* α-cristobalite SiO2(101) surface with 4.9 single silanol groups per nm², band of the Si-O stretch of OH bonded to Si (mixed with the motion of the slab's own bonds; the lower in wavenumber of 2 such; one mode per cell) at the reacting site before the step O-HfCl3* + H2O2 → O-HfCl2(OOH)* + HCl (earlier: HfCl4 binds at O-H and loses Cl as HCl), cell area 1.6 nm²: r2SCAN+rVV10 d_avg of the bonds involved in the stretching mode 1.634 Å, bond-projected interatomic force constant in Cartesian coordinates 25.3 eV/Å², participation of the named motion in the band 73 %